Simulation summary

formula  space group  system  theory  remark  result
dissociative electron attachment to gas-phase CrOF3 yielding CrOF2⁻ + F  -  -  B2GP-PLYP-D3(BJ)//ωB97X-D3(BJ)  not checked against measurements; the double hybrid and the other functionals disagree; spin-contaminated  0 K thermochemical threshold energy 0.33 eV
otherwise H-covered Si(001)-2×1  -  band of the twist of SiH2 bonded to Cl and Ge (one mode per cell) at the reacting site after the step SiH2Cl2(g) → SiH2Cl* + Cl* (at neighbouring atoms of two dimers in one row (bare Ge and bare Ge)), 2.4 nm² cell  rev-vdW-DF2  not checked against measurements; the product may have lower forms  IR band intensity per simulation cell (electric field along the surface normal) 4.2 km/mol
CH2NH2(ads) → CH2NH(ads) + H(ads) on Al-terminated γ-TiAl(110)  -  -  r²SCAN+rVV10//rev-vdW-DF2  the same calculation in rev-vdW-DF2 missed its lab check; the slab's lower magnetic state isn't used  forward barrier Ea,fwd, referenced to the adsorbed reactant 1.14 eV
gas-phase ion-pair formation e⁻ + GeH(OMe)2 → Ge(OMe)2⁺ (rearranged) + H⁻ + e⁻  -  -  B2GP-PLYP-D3(BJ)//ωB97X-D3(BJ)  not checked against measurements  0 K thermochemical threshold energy 9.42 eV
acetylacetone (enol) adsorbed on amorphous Al2O3 with 7.2 F per nm²  -  molecular adsorbate, areal density 0.90 nm⁻²  RPBE-D3//r²SCAN+rVV10  not checked against measurements; one small patch, and a learned potential made the glass; the surface is metastable, as it has a lower form  adsorption energy E_ads (negative = exothermic) -1.68 eV
reaction Ru(Me-amd)2(CO)2* + O* → Ru(Me-amd)(CO)2* + CH3NC(CH3)(O)NCH3* on Ru(0001)  -  Me-amd: N,N'-dimethylacetamidinate  harmonic transition-state theory on rev-vdW-DF2  this method missed its lab check on barriers; only an estimate, as no saddle converged  log10 of the forward rate constant in site⁻¹ s⁻¹ at 200 °C and unit coverages 1.5; log10 of the forward rate constant in site⁻¹ s⁻¹ at 300 °C and unit coverages 3.6; log10 of the forward rate constant in site⁻¹ s⁻¹ at 400 °C and unit coverages 5.2; common logarithm of the rate constant of the back reaction in s⁻¹ per site, at 300 °C and unit coverages 1.1
cubic Ag  Fm-3m  selenium on a silver site at a coherent twin boundary (CTB) on (111), relative to the bulk site  RPBE on rescaled r²SCAN geometries (VASP)  not checked against measurements  E_site at d = 0.0 Å from the fault center (hexagonal layer) -0.016 eV; E_site at d = 2.4 Å from the fault center (cubic layer) -0.015 eV
Ge  -  substitutional Se, 1 × 10²⁰ cm⁻³ defects in the +1 charge state, 1 unpaired electron each, excluding scattering by free carriers  r²SCAN + T-matrix and Boltzmann transport  this method missed its lab check on dopants that give free carriers; leaves out scattering by the defect's spin or reorientation; sensitive to a small gap between the defect's levels  mean inverse phonon lifetime at 0.5 THz from defect-induced force-constant changes alone 0.098 ns⁻¹; mean inverse phonon lifetime at 1 THz from defect-induced force-constant changes alone 1.9 ns⁻¹; mean inverse phonon lifetime at 1.5 THz from defect-induced force-constant changes alone 17 ns⁻¹; mean inverse phonon lifetime at 2 THz from defect-induced force-constant changes alone 66 ns⁻¹; mean inverse phonon lifetime at 3 THz from defect-induced force-constant changes alone 28 ns⁻¹; mean inverse phonon lifetime at 4 THz from defect-induced force-constant changes alone 27 ns⁻¹